DFT results

Q: What does r2SCAN meta-GGA give for U3Ir3Sb4 [#220]?
A: The density is 13.00 g/cm³, the energy above competing phases is -34 meV/atom, the cohesive energy is 5.47 eV/atom and the states at Fermi level is 0.85 per eV per atom.

Task: estimate the r2SCAN meta-GGA result for PdSn7Si16O48 [#3].
Answer: density 4.14 g/cm³, energy above competing phases 63 meV/atom and cohesive energy 5.79 eV/atom

Task: estimate the r2SCAN meta-GGA result for Hf6Cd4Tl2N3 [P3m1].
Answer: density 12.05 g/cm³, energy above competing phases 34 meV/atom, cohesive energy 4.86 eV/atom and states at Fermi level 0.35 per eV per atom

Q: What does r2SCAN meta-GGA give for WP6O9 [#194]?
A: The density is 4.10 g/cm³, the energy above competing phases is 75 meV/atom and the cohesive energy is 5.05 eV/atom.

Task: estimate the r2SCAN+rVV10 result for KPr3C2Te3 [C2221].
Answer: density 5.43 g/cm³, energy above competing phases 112 meV/atom and states at Fermi level 0.27 per eV per atom

Task: estimate the r2SCAN meta-GGA result for BeGaAlGeN4 [#7].
Answer: density 4.84 g/cm³, energy above competing phases 20 meV/atom and cohesive energy 5.09 eV/atom

Q: What does r2SCAN meta-GGA give for HfSi2 [P4/nmm]?
A: The density is 7.82 g/cm³, the energy above competing phases is 339 meV/atom, the cohesive energy is 5.47 eV/atom and the states at Fermi level is 0.37 per eV per atom.
Experiment gives HfSi2 (Cmcm) a density of 8.03 g/cm³ (theoretical density).

Task: estimate the r2SCAN meta-GGA result for CdZn3In2Al2As4S4 [#1].
Answer: density 4.58 g/cm³, energy above competing phases 39 meV/atom and cohesive energy 3.24 eV/atom

Q: What does r2SCAN+rVV10 give for Na2ZrAl5Si2 [#139]?
A: The density is 2.84 g/cm³, the energy above competing phases is 162 meV/atom, the cohesive energy is 3.79 eV/atom and the states at Fermi level is 0.44 per eV per atom.

Task: estimate the r2SCAN meta-GGA result for titanium(IV) carbonate (Ti(CO3)2) [#147].
Answer: density 2.82 g/cm³ and cohesive energy 6.05 eV/atom

Task: estimate the r2SCAN meta-GGA result for CoGa4 [#166].
Answer: density 6.78 g/cm³, energy above competing phases 82 meV/atom, cohesive energy 3.28 eV/atom and states at Fermi level 0.34 per eV per atom

Q: What does r2SCAN meta-GGA give for Ta6Ru6AsTe23 [#8]?
A: The density is 7.96 g/cm³, the energy above competing phases is 18 meV/atom and the states at Fermi level is 0.14 per eV per atom.

Task: estimate the r2SCAN meta-GGA result for Sc3TiN4 [#65].
Answer: density 4.59 g/cm³, energy above competing phases 3 meV/atom, cohesive energy 6.61 eV/atom and states at Fermi level 0.18 per eV per atom

Task: estimate the r2SCAN+rVV10 result for Cd2Ga2Te5 [#5].
Answer: density 5.67 g/cm³, energy above competing phases 16 meV/atom and cohesive energy 2.80 eV/atom

Q: What does r2SCAN meta-GGA give for rocksalt potassium fluoride?
A: The density is 2.57 g/cm³, the energy above competing phases is -549 meV/atom and the cohesive energy is 3.79 eV/atom.
In experiments on it, the density is 2.48 g/cm³ (cubic, 298 K) and the cohesive energy is 3.8 eV per atom (from formation heats).

Q: What does r2SCAN meta-GGA give for Mn2FePt5 [#123]?
A: The density is 16.17 g/cm³, the energy above competing phases is 12 meV/atom, the cohesive energy is 5.46 eV/atom and the states at Fermi level is 0.37 per eV per atom.